We ran r2SCAN on V_Cu× in BiCuOTe [P4/nmm, No. 129] and found that its vacancy-induced change in total magnetic moment is 0.00 μ_B.

We ran r2SCAN on the (211) surface of C15 ZrCo2 [Fd-3m] and found that its surface formation energy is 2.41 J/m^2.

When V_N× in ZnAl2GeN4 [Pmn21, No. 31] is calculated with r2SCAN, the vacancy-induced change in total magnetic moment is 1 μ_B.

We ran r2SCAN, against HSE06's band edges on Hf_Mo in YMoN3 [C2/c, No. 15] and found that its donor energy level below the bottom of the conduction band is 1.53 eV, its acceptor ionisation energy (EA − EV) is 1.45 eV and its deepest defect level measured from the nearest band edge is 1.45 eV.

When Hg2ZnTe3 [Cc, No. 9] is calculated with r2SCAN+rVV10, the area fraction of the dominant facet family in the Wulff shape is 33 % and the sphericity (Wulff construction) is 0.905.

When Ga2V3O8 [Cmce, No. 64] is calculated with r2SCAN, the mass density is 5.04 g cm⁻³, the E_compound − E_competing phases is 37 meV/atom and the cohesion energy is 5.67 eV atom⁻¹.

We ran r2SCAN on FeCo7 [P-6m2] and found that its theoretical band gap Eg is 0.00 eV.

We ran r2SCAN+rVV10 on the (21-30) surface of RbMo3Te3 [P63/m] and found that its surface formation energy is 0.33 J/m^2.